Relaxed structures from a DFT study of interstitial O near the interface of SiO2 on 4H-SiC(1-100)

They can include metastable forms and reference structures, such as a clean host or a free molecule. Learned potentials proposed many of the starting structures, and made any amorphous part.

A periodic cell (C80H4O70Si112, charge -1, net moment 1 μB), relaxed in r2SCAN:
266
Lattice="12.3112 0 0 0 10.0772 0 -0.1149 0.7693 25.09" pbc="T T T"
Si 10.891 5.086 0.071
C 4.621 7.164 0.148
Si 4.544 5.248 0.167
C 7.752 7.007 0.164
C 1.509 7.158 0.24
H 3.052 10.013 0.173
Si 1.501 5.266 0.32
C 10.755 6.958 0.333
C 9.195 4.368 0.519
C 6.108 4.548 1.012
Si 9.204 2.606 1.089
Si 6.119 2.669 1.125
Si 3.042 2.759 1.124
C 12.3 4.508 1.147
Si 3.074 7.744 1.128
Si 6.184 7.735 1.059
Si 12.303 2.624 1.153
C 3.054 4.653 1.186
Si 9.217 7.612 1.241
Si 12.279 7.723 1.17
C 3.059 9.612 1.196
C 6.185 9.626 1.157
C 9.206 9.557 1.175
C 12.243 9.607 1.187
O 9.015 5.203 1.674
Si 1.509 0.172 2.04
Si 4.611 0.185 2.022
C 1.538 2.066 2.025
C 4.572 2.083 1.997
C 7.673 2.084 2.037
C 10.736 2.068 2.043
Si 7.691 0.165 2.079
Si 10.724 0.156 2.086
Si 6.153 5.194 2.865
Si 12.271 5.181 2.934
C 3.068 7.128 2.916
C 6.172 7.104 2.861
C 12.283 7.091 2.939
Si 3.061 5.24 2.952
C 9.222 7.199 3.074
Si 9.193 5.341 3.291
Si 1.518 2.707 3.811
Si 4.592 2.711 3.792
Si 7.668 2.708 3.818
Si 10.749 2.7 3.821
C 1.518 4.595 3.829
C 4.604 4.598 3.796
Si 1.52 7.735 3.818
Si 4.62 7.74 3.783
C 1.511 9.626 3.821
C 4.608 9.631 3.805
C 7.617 4.572 3.874
C 10.774 4.57 3.864
Si 7.663 7.773 3.854
Si 10.773 7.771 3.878
C 10.761 9.647 3.864
C 7.668 9.65 3.856
Si -0.012 0.197 4.727
Si 3.059 0.182 4.694
Si 6.128 0.199 4.714
Si 9.215 0.194 4.739
C -0.018 2.084 4.711
C 3.056 2.08 4.694
C 6.123 2.081 4.691
C 9.212 2.084 4.722
Si 1.512 5.222 5.611
Si 4.602 5.224 5.581
Si 7.677 5.232 5.622
Si 10.734 5.231 5.622
C 1.52 7.118 5.607
C 4.607 7.121 5.576
C 7.664 7.127 5.623
C 10.768 7.124 5.64
Si -0.027 2.714 6.484
Si 3.051 2.708 6.469
Si 6.132 2.711 6.46
Si 9.217 2.713 6.504
C -0.029 4.601 6.519
C 3.061 4.596 6.492
C 6.12 4.596 6.493
C 9.213 4.59 6.523
Si -0.015 7.745 6.516
Si 3.066 7.739 6.479
Si 6.134 7.748 6.489
Si 9.216 7.744 6.503
C -0.017 9.633 6.504
C 3.055 9.63 6.48
C 6.134 9.635 6.488
C 9.221 9.635 6.511
C 4.594 2.08 7.331
C 1.505 2.083 7.361
C 7.667 2.081 7.359
C 10.762 2.089 7.402
Si 1.516 10.267 7.375
Si 4.595 10.264 7.356
Si 7.675 10.268 7.373
Si 10.761 10.27 7.396
Si -0.038 5.228 8.296
Si 3.061 5.218 8.281
Si 6.123 5.227 8.251
Si 9.215 5.218 8.284
C -0.026 7.122 8.305
C 3.067 7.117 8.274
C 6.145 7.12 8.261
C 9.218 7.119 8.285
Si 1.497 2.702 9.128
Si 4.597 2.709 9.082
Si 7.671 2.715 9.122
C 7.656 4.6 9.119
Si 4.624 7.734 9.149
C 4.601 9.619 9.129
Si 10.755 2.721 9.186
C 1.501 4.59 9.163
C 4.61 4.596 9.184
C 10.74 4.611 9.232
Si 1.523 7.745 9.16
Si 7.681 7.749 9.158
Si 10.738 7.75 9.191
C 1.51 9.632 9.161
C 7.685 9.636 9.152
C 10.762 9.64 9.181
C 3.059 2.049 9.923
C 6.114 2.074 9.967
C 9.201 2.084 10.03
Si 3.067 10.231 10.012
Si 6.133 10.268 9.998
Si 9.221 10.278 10.048
C -0.008 2.102 10.114
Si -0.017 10.275 10.082
Si 1.492 5.238 10.922
Si 7.649 5.239 10.857
C 1.527 7.129 10.944
C 4.666 7.116 10.94
C 7.685 7.138 10.949
Si 4.652 5.222 10.989
Si 10.727 5.262 11.028
C 10.719 7.155 11.006
Si 3.042 2.704 11.617
Si 6.072 2.68 11.718
Si 9.213 2.693 11.799
C 3.039 4.591 11.76
C 9.125 4.57 11.792
Si 3.115 7.7 11.786
Si -0.023 7.766 11.817
Si 6.176 7.804 11.834
C 3.079 9.572 11.801
C 6.141 9.679 11.771
C 9.224 9.697 11.842
Si -0.009 2.759 11.927
C 6.209 4.553 11.875
C -0.035 4.652 11.937
Si 9.181 7.82 11.879
C -0.016 9.63 11.882
C 4.52 2.093 12.602
C 7.607 2.12 12.641
C 1.616 2.054 12.653
C 10.74 2.092 12.719
Si 1.57 10.228 12.68
Si 4.595 10.28 12.658
Si 7.653 10.332 12.677
Si 10.765 10.298 12.784
O 8.698 4.944 13.17
O 3.287 6.93 13.245
O -0.062 7.108 13.324
Si 7.153 4.447 13.534
Si 2.994 5.337 13.461
O 6.381 7.495 13.467
O 8.979 7.565 13.516
Si 0.092 5.507 13.614
H 10.672 2.48 13.746
O 7.311 2.834 13.9
O 2.124 2.518 13.96
Si 3.768 2.776 14.132
H 4.627 9.823 14.065
O 1.569 5.251 14.212
O 1.708 9.721 14.213
O 7.613 9.721 14.195
O 4.006 4.404 14.343
Si 7.656 8.091 14.333
O 10.824 9.833 14.36
O 11.385 5.076 14.792
O 6.643 5.121 14.882
O 4.197 2.086 15.505
O 2.788 7.76 15.736
Si 1.75 9.012 15.654
O 7.644 7.806 15.927
Si 11.183 9.419 15.884
O 0.231 8.527 15.968
Si 11.318 4.694 16.358
Si 6.094 5.176 16.395
O 10.985 3.113 16.478
O 5.061 6.428 16.47
O 9.951 8.681 16.59
O 2.266 10.127 16.725
O 11.502 0.628 16.793
Si 3.968 7.542 16.838
Si 4.179 2.855 16.929
O 5.468 3.802 16.981
O 10.102 5.496 17.04
O 2.935 3.876 17.099
O 0.426 4.944 17.14
O 4.598 9.043 17.122
Si 8.5 8.363 17.223
O 7.396 5.291 17.299
Si 11.678 2.042 17.476
O 0.917 2.435 17.707
Si 3.551 10.172 17.723
Si 1.51 3.94 17.839
O 7.766 9.659 17.919
O 4.144 1.59 17.951
Si 8.799 5.561 17.997
O 3.205 7.115 18.21
O 8.68 7.168 18.339
O 11.022 2.131 18.941
O 8.946 4.38 19.114
O 3.094 9.616 19.177
O 1.776 4.335 19.38
Si 3.269 8.039 19.545
Si 7.998 10.236 19.452
O 9.565 9.806 19.599
O 7.881 1.82 19.706
O 4.762 7.839 20.112
Si 8.549 3.269 20.264
O 11.652 8.151 20.36
O 6.957 9.39 20.417
Si 11.248 2.155 20.547
O 2.035 7.605 20.463
Si 10.623 9.368 20.741
Si 1.18 4.331 20.884
O 0.172 3.072 21.026
O 6.945 6.743 21.041
Si 6.079 8.119 21.001
O 9.866 2.8 21.091
O 0.358 5.727 21.072
Si 0.571 7.337 21.086
O 11.485 10.711 21.063
O 7.716 4.208 21.324
O 2.421 4.126 21.938
O 9.592 8.94 21.9
Si 7.688 5.684 22.033
O 9.138 6.394 22.384
O 5.496 8.317 22.489
O 0.596 7.889 22.589
Si 9.302 7.884 23.059
O 2.948 8.907 23.094
Si 2.745 4.484 23.49
O 6.979 5.551 23.484
Si 4.488 8.887 23.604
O 4.088 5.397 23.742
Si 1.423 8.763 23.653
O 0.809 10.286 23.689
O 4.965 10.457 23.732
O 7.638 0.805 23.831
H 11.167 5.597 23.765
O 10.524 0.761 23.864
O 1.471 5.406 23.902
O 7.945 8.277 23.886
O 10.578 8.145 24.022
Si 6.182 1.071 24.549
Si 9.081 1.046 24.573
Si 11.994 0.996 24.56
O 2.862 3.236 24.561
O 5.986 2.686 24.733
O 9.102 2.661 24.724
O -0.1 2.62 24.755
Si 7.432 5.883 25.034

A periodic cell (C80H4O70Si112), relaxed in r2SCAN:
266
Lattice="12.3112 0 0 0 10.0772 0 -0.1149 0.7693 25.09" pbc="T T T"
Si 10.903 5.086 0.053
C 4.626 7.163 0.147
Si 4.545 5.249 0.164
C 7.758 7.003 0.168
C 1.512 7.157 0.239
H 3.056 10.011 0.17
Si 1.506 5.266 0.319
C 10.756 6.955 0.335
C 9.202 4.351 0.468
C 6.116 4.547 1.017
Si -0.003 2.622 1.144
Si 9.21 2.596 1.064
Si 6.122 2.668 1.115
Si 3.046 2.758 1.118
Si 3.078 7.744 1.123
Si 6.187 7.737 1.054
C 12.299 4.507 1.154
C 3.058 4.652 1.187
Si 9.221 7.618 1.238
Si 12.285 7.726 1.164
C 3.063 9.612 1.193
C 6.189 9.629 1.155
C 9.208 9.553 1.178
C 12.247 9.61 1.185
O 9.011 5.142 1.647
Si 1.514 0.172 2.035
Si 4.614 0.185 2.017
C 1.541 2.066 2.023
C 4.577 2.084 1.995
C 7.68 2.094 2.037
C 10.739 2.076 2.042
Si 7.693 0.166 2.077
Si 10.73 0.156 2.082
Si 3.066 5.242 2.945
Si 6.159 5.214 2.863
Si 12.274 5.199 2.934
C 3.072 7.13 2.916
C 6.177 7.114 2.862
C 12.286 7.099 2.939
C 9.227 7.18 3.077
Si 9.2 5.327 3.222
Si 1.526 2.705 3.807
Si 4.592 2.709 3.789
Si 7.683 2.709 3.822
Si 10.744 2.7 3.823
C 1.517 4.596 3.829
C 4.615 4.599 3.796
Si 1.526 7.74 3.818
Si 4.621 7.745 3.784
C 1.515 9.629 3.82
C 4.612 9.636 3.804
C 7.644 4.595 3.89
C 10.76 4.59 3.877
Si 7.664 7.774 3.855
Si 10.78 7.772 3.877
C 10.762 9.647 3.862
C 7.675 9.65 3.855
Si -0.009 0.198 4.724
Si 3.063 0.182 4.694
Si 6.132 0.2 4.711
Si 9.219 0.192 4.739
C -0.017 2.091 4.704
C 3.06 2.081 4.693
C 6.131 2.089 4.686
C 9.217 2.085 4.724
Si 1.517 5.227 5.612
Si 4.603 5.228 5.582
Si 10.771 5.231 5.65
C 1.522 7.122 5.607
C 4.611 7.125 5.577
C 7.669 7.127 5.624
C 10.769 7.124 5.64
Si 7.644 5.231 5.65
Si -0.022 2.711 6.486
Si 3.055 2.708 6.468
Si 6.134 2.708 6.463
Si 9.221 2.715 6.5
C -0.017 4.599 6.524
C 3.064 4.598 6.492
C 6.113 4.594 6.501
C 9.217 4.606 6.511
Si 3.069 7.744 6.483
Si -0.011 7.751 6.519
Si 6.136 7.754 6.492
Si 9.219 7.751 6.509
C -0.016 9.639 6.502
C 3.058 9.634 6.479
C 6.139 9.642 6.486
C 9.224 9.639 6.51
C 4.597 2.082 7.331
C 1.51 2.084 7.361
C 7.674 2.088 7.36
C 10.762 2.096 7.402
Si 1.521 10.268 7.379
Si 4.597 10.265 7.359
Si 7.68 10.271 7.377
Si 10.763 10.274 7.401
Si -0.032 5.233 8.303
Si 3.064 5.228 8.285
Si 6.122 5.232 8.26
Si 9.218 5.237 8.288
C -0.023 7.126 8.303
C 3.07 7.123 8.274
C 6.148 7.124 8.261
C 9.22 7.13 8.285
Si 1.498 2.704 9.133
Si 4.601 2.711 9.087
Si 7.671 2.716 9.132
C 7.662 4.604 9.116
C 4.604 9.623 9.129
Si 10.762 2.721 9.195
C 1.504 4.594 9.163
C 4.611 4.599 9.184
C 10.739 4.613 9.228
Si 4.626 7.739 9.154
Si 1.526 7.75 9.165
Si 7.682 7.757 9.164
Si 10.742 7.757 9.196
C 1.513 9.637 9.161
C 7.688 9.642 9.152
C 10.765 9.646 9.181
C 3.062 2.054 9.923
C 6.117 2.078 9.969
C 9.205 2.089 10.031
Si 3.07 10.235 10.016
Si 6.136 10.271 10.003
C -0.005 2.105 10.114
Si -0.014 10.278 10.087
Si 9.224 10.282 10.053
Si 1.496 5.242 10.929
Si 7.653 5.243 10.863
C 1.529 7.134 10.944
C 4.669 7.12 10.94
C 7.687 7.142 10.948
Si 4.652 5.227 10.996
Si 10.727 5.266 11.035
C 10.721 7.159 11.005
Si 3.045 2.708 11.622
Si 6.074 2.684 11.724
Si 9.216 2.695 11.805
C 3.042 4.595 11.761
C 9.128 4.572 11.793
Si 3.118 7.705 11.789
Si -0.021 7.771 11.821
Si 6.179 7.809 11.838
C 3.082 9.576 11.8
C 6.144 9.683 11.771
C 9.227 9.702 11.843
Si -0.006 2.763 11.933
C 6.212 4.557 11.873
C -0.033 4.657 11.935
Si 9.184 7.825 11.883
C -0.013 9.634 11.882
C 4.523 2.097 12.603
C 7.611 2.123 12.643
C 1.619 2.057 12.655
C 10.743 2.096 12.722
Si 1.573 10.231 12.686
Si 4.598 10.283 12.663
Si 7.655 10.335 12.682
Si 10.769 10.301 12.79
O 8.7 4.949 13.167
O 3.291 6.934 13.244
O 12.249 7.111 13.324
Si 7.156 4.454 13.541
Si 2.997 5.342 13.467
O 6.385 7.496 13.466
O 8.98 7.567 13.515
Si 0.091 5.511 13.62
H 10.676 2.483 13.748
O 7.312 2.84 13.898
O 2.127 2.525 13.958
Si 3.771 2.78 14.138
H 4.631 9.824 14.067
O 1.57 5.255 14.21
O 1.714 9.72 14.213
O 7.615 9.722 14.196
O 4.011 4.408 14.34
Si 7.658 8.092 14.338
O 10.827 9.833 14.36
O 11.383 5.074 14.789
O 6.645 5.127 14.884
O 4.201 2.087 15.507
O 2.791 7.76 15.737
Si 1.753 9.012 15.659
O 7.644 7.806 15.929
Si 11.185 9.419 15.888
O 0.232 8.527 15.965
Si 11.317 4.695 16.36
Si 6.095 5.179 16.401
O 10.985 3.113 16.478
O 5.062 6.43 16.47
O 9.95 8.681 16.586
O 2.268 10.13 16.726
O 11.504 0.629 16.793
Si 3.969 7.544 16.842
Si 4.181 2.856 16.934
O 5.47 3.803 16.981
O 10.103 5.498 17.039
O 2.936 3.877 17.095
O 0.428 4.945 17.134
O 4.598 9.044 17.126
Si 8.502 8.365 17.226
O 7.398 5.294 17.301
Si 11.678 2.043 17.476
O 0.917 2.437 17.707
Si 3.551 10.173 17.726
Si 1.51 3.941 17.835
O 7.766 9.662 17.916
O 4.145 1.591 17.954
Si 8.801 5.565 17.998
O 3.205 7.115 18.212
O 8.682 7.171 18.342
O 11.021 2.13 18.942
O 8.948 4.386 19.119
O 3.091 9.616 19.18
O 1.775 4.338 19.377
Si 7.996 10.242 19.447
Si 3.266 8.04 19.546
O 9.562 9.807 19.6
O 7.882 1.824 19.704
O 4.756 7.841 20.122
Si 8.551 3.27 20.261
O 11.648 8.149 20.363
O 6.955 9.397 20.414
Si 11.246 2.155 20.546
O 2.033 7.606 20.466
Si 10.621 9.368 20.738
Si 1.178 4.329 20.879
O 0.172 3.07 21.029
O 6.951 6.75 21.034
Si 6.081 8.125 20.993
O 9.865 2.801 21.093
O 0.357 5.724 21.077
Si 0.568 7.334 21.083
O 11.481 10.711 21.068
O 7.713 4.206 21.326
O 2.421 4.125 21.936
O 9.593 8.937 21.902
Si 7.682 5.684 22.022
O 9.133 6.385 22.398
O 5.512 8.32 22.493
O 0.594 7.884 22.591
Si 9.303 7.879 23.055
O 2.953 8.898 23.093
Si 2.746 4.48 23.482
O 6.958 5.561 23.473
Si 1.427 8.759 23.643
Si 4.493 8.886 23.595
O 4.088 5.395 23.746
O 0.82 10.285 23.691
O 4.959 10.459 23.737
O 7.637 0.791 23.827
H 11.204 5.608 23.756
O 10.53 0.743 23.864
O 1.472 5.398 23.909
O 7.955 8.28 23.898
O 10.579 8.137 24.024
Si 6.183 1.069 24.541
Si 9.083 1.022 24.56
Si 11.999 0.993 24.552
O 2.867 3.234 24.561
O 9.106 2.634 24.716
O 5.997 2.686 24.729
O -0.103 2.619 24.752
Si 7.43 5.881 25.011

A periodic cell (C80H4O70Si112), relaxed in r2SCAN:
266
Lattice="12.3112 0 0 0 10.0772 0 -0.1149 0.7693 25.09" pbc="T T T"
C 4.632 7.158 0.142
Si 4.537 5.237 0.168
C 7.769 6.932 0.169
C 1.514 7.154 0.239
H 3.062 10.004 0.178
Si 1.524 5.257 0.33
C 10.736 6.912 0.308
C 6.092 4.54 1.026
Si 3.053 2.743 1.124
Si 6.188 2.674 1.134
Si 3.082 7.738 1.126
Si 6.198 7.713 1.055
C 9.215 9.633 1.097
Si 12.258 2.639 1.168
C 0.036 4.505 1.181
C 3.068 4.638 1.196
Si 9.226 7.645 1.16
Si 12.274 7.709 1.155
C 3.069 9.607 1.202
C 6.218 9.628 1.162
C 12.231 9.615 1.194
C 9.224 2.792 1.573
O 9.218 4.312 1.793
Si 1.51 0.159 2.041
Si 4.631 0.169 2.021
C 1.518 2.052 2.032
C 4.617 2.067 2.002
Si 7.744 0.196 2.059
Si 10.693 0.19 2.068
C 7.831 2.147 2.071
C 10.608 2.135 2.085
Si 6.157 5.197 2.867
Si 12.287 5.182 2.949
C 3.077 7.112 2.917
C 6.172 7.093 2.859
C 12.295 7.08 2.931
Si 3.073 5.223 2.953
C 9.228 7.062 2.952
Si 9.225 5.192 3.168
Si 1.53 2.686 3.815
Si 4.604 2.688 3.795
C 1.528 4.577 3.842
C 4.622 4.579 3.804
Si 1.53 7.722 3.816
Si 4.624 7.727 3.785
Si 7.683 7.723 3.812
Si 10.77 7.722 3.835
C 1.518 9.609 3.821
C 4.622 9.615 3.805
C 7.704 9.617 3.83
C 10.745 9.614 3.839
Si 7.692 2.697 3.869
Si 10.753 2.692 3.882
C 7.641 4.586 3.899
C 10.792 4.58 3.932
Si -0.014 0.165 4.717
Si 3.07 0.164 4.694
Si 6.152 0.167 4.702
Si 9.225 0.17 4.745
C -0.007 2.06 4.718
C 3.068 2.062 4.695
C 6.14 2.06 4.694
C 9.223 2.069 4.764
Si 1.525 5.21 5.622
Si 4.612 5.21 5.588
C 1.527 7.105 5.607
C 4.618 7.107 5.577
C 7.686 7.116 5.603
C 10.766 7.113 5.622
Si 7.658 5.223 5.651
Si 10.782 5.222 5.671
Si -0.014 2.694 6.499
Si 3.063 2.692 6.471
Si 6.143 2.691 6.471
Si 9.227 2.702 6.527
C -0.005 4.584 6.542
C 3.073 4.582 6.499
C 6.125 4.579 6.504
C 9.223 4.593 6.524
Si -0.011 7.735 6.511
Si 3.075 7.727 6.482
Si 6.149 7.738 6.482
Si 9.226 7.739 6.505
C -0.014 9.622 6.499
C 3.066 9.617 6.478
C 6.152 9.623 6.482
C 9.23 9.624 6.514
C 4.605 2.066 7.335
C 1.52 2.068 7.366
C 7.678 2.073 7.375
C 10.772 2.081 7.417
Si 4.606 10.249 7.356
Si 1.526 10.252 7.376
Si 7.687 10.256 7.381
Si 10.769 10.259 7.404
Si -0.023 5.219 8.313
Si 3.071 5.213 8.29
Si 6.131 5.217 8.262
Si 9.223 5.224 8.296
C -0.02 7.113 8.3
C 3.077 7.109 8.274
C 6.159 7.11 8.255
C 9.226 7.117 8.284
Si 1.507 2.691 9.139
Si 4.608 2.698 9.092
Si 7.676 2.704 9.143
C 7.668 4.591 9.124
Si 4.635 7.726 9.149
C 4.612 9.61 9.126
Si 10.77 2.71 9.205
C 1.514 4.581 9.171
C 4.619 4.587 9.188
C 10.746 4.602 9.237
Si 1.531 7.737 9.162
Si 7.689 7.744 9.164
Si 10.747 7.745 9.196
C 1.518 9.624 9.159
C 7.694 9.629 9.155
C 10.771 9.633 9.183
C 3.07 2.042 9.927
C 6.122 2.066 9.977
C 9.211 2.078 10.039
Si 3.077 10.222 10.014
Si 6.141 10.259 10.005
C 0.004 2.093 10.12
Si -0.008 10.267 10.087
Si 9.23 10.271 10.055
Si 1.504 5.232 10.934
Si 7.659 5.233 10.87
C 1.534 7.123 10.942
C 4.676 7.11 10.938
C 7.693 7.131 10.949
Si 4.659 5.216 10.999
Si 10.733 5.256 11.041
C 10.727 7.149 11.007
Si 3.052 2.698 11.626
Si 6.079 2.675 11.731
Si 9.222 2.687 11.812
C 3.049 4.585 11.765
C 9.134 4.563 11.8
Si 3.124 7.695 11.786
Si -0.014 7.762 11.821
Si 6.184 7.799 11.838
C 3.088 9.567 11.798
C 6.149 9.673 11.773
C 9.233 9.692 11.844
Si 0.001 2.754 11.938
C 6.217 4.548 11.879
C -0.026 4.648 11.941
Si 9.189 7.816 11.885
C -0.007 9.625 11.88
C 4.528 2.087 12.61
C 7.616 2.115 12.648
C 1.625 2.049 12.656
C 10.75 2.087 12.725
Si 1.577 10.223 12.68
Si 4.602 10.273 12.665
Si 7.661 10.327 12.682
Si 10.775 10.292 12.788
O 8.705 4.939 13.174
O 3.297 6.926 13.242
O -0.054 7.104 13.325
Si 7.16 4.445 13.548
Si 3.004 5.335 13.469
O 6.389 7.487 13.467
O 8.984 7.559 13.517
Si 0.098 5.505 13.624
H 10.684 2.471 13.753
O 7.316 2.83 13.905
O 2.132 2.514 13.962
Si 3.775 2.772 14.144
H 4.632 9.813 14.069
O 1.577 5.249 14.214
O 1.712 9.712 14.206
O 7.619 9.716 14.195
O 4.016 4.401 14.344
Si 7.661 8.086 14.338
O 10.833 9.827 14.356
O 11.388 5.072 14.793
O 6.649 5.12 14.891
O 4.202 2.09 15.519
O 2.791 7.767 15.733
Si 1.752 9.017 15.655
O 7.645 7.809 15.929
Si 11.188 9.428 15.888
O 0.233 8.534 15.971
Si 11.311 4.706 16.367
Si 6.091 5.186 16.405
O 10.972 3.127 16.494
O 5.058 6.437 16.465
O 9.95 8.697 16.585
O 2.269 10.146 16.709
O 11.506 0.644 16.783
Si 3.965 7.55 16.842
Si 4.177 2.864 16.943
O 5.465 3.813 16.99
O 10.095 5.519 17.032
O 2.93 3.884 17.108
O 0.421 4.955 17.144
O 4.592 9.05 17.133
Si 8.499 8.386 17.22
O 7.389 5.314 17.311
Si 11.67 2.051 17.483
O 0.908 2.447 17.716
Si 3.542 10.184 17.721
Si 1.502 3.95 17.846
O 7.765 9.693 17.895
O 4.14 1.599 17.962
Si 8.796 5.593 17.997
O 3.194 7.119 18.207
O 8.68 7.198 18.339
O 11.011 2.122 18.948
O 8.947 4.424 19.125
O 3.055 9.628 19.166
O 1.758 4.346 19.39
Si 7.977 10.283 19.425
Si 3.236 8.054 19.535
O 9.534 9.828 19.608
O 7.866 1.864 19.679
O 4.724 7.872 20.119
Si 8.526 3.307 20.255
O 2.002 7.614 20.448
O 11.618 8.156 20.377
O 6.912 9.46 20.381
Si 11.218 2.166 20.554
Si 10.586 9.375 20.747
Si 1.163 4.331 20.893
O 0.147 3.077 21.037
O 6.961 6.821 20.953
Si 6.06 8.178 20.962
O 9.839 2.831 21.083
O 0.349 5.732 21.099
Si 0.548 7.345 21.087
O 11.436 10.721 21.089
O 7.662 4.242 21.308
O 2.408 4.105 21.945
O 9.546 8.917 21.895
Si 7.596 5.734 21.98
O 9.074 6.353 22.426
O 5.518 8.363 22.471
O 0.593 7.914 22.587
Si 9.272 7.861 23.054
O 2.96 8.902 23.092
O 6.762 5.707 23.375
Si 2.753 4.454 23.49
Si 1.435 8.768 23.648
Si 4.5 8.894 23.593
O 0.839 10.3 23.711
O 7.632 0.791 23.814
O 4.09 5.368 23.757
H 11.555 5.903 23.753
O 4.955 10.469 23.758
O 10.553 0.752 23.855
O 1.499 5.386 23.922
O 7.929 8.244 23.909
O 10.556 8.117 24.008
O 9.116 2.794 24.089
Si 9.093 1.19 24.44
Si 6.195 1.066 24.549
Si 12.006 1 24.563
O 2.872 3.207 24.569
O 6.052 2.689 24.749
O 12.175 2.633 24.776
Si 9.136 4.204 24.923
Si 7.354 5.776 24.926
Si 10.903 5.787 25.067
